According to r2SCAN meta-GGA, trigonal GaAlN2 [P3m1] has an energy above the convex hull of 8 meV/atom, an atomisation energy per atom of 5.14 eV per atom and a volumetric mass density of 4.75 g/cm³. At the PBEsol+SOC level, tetragonal Zr2Sb [I4/mmm] shows a TCR at room temperature of 0.36 % per K, a volume resistivity at 77 K of 8.1 micro-ohm cm, an electrical resistivity ρ at room temperature of a 8 nm wire oriented along the most favourable of the three axes of 57 micro-ohm cm, an electronic mean free path λ at room temperature weighted by contribution to the current of 3.8 nm, a Drude momentum relaxation time at room temperature of 7.8 fs and an electronic heat conductivity λe at room temperature by the Wiedemann–Franz–Lorenz law of 15 W m-1 K-1.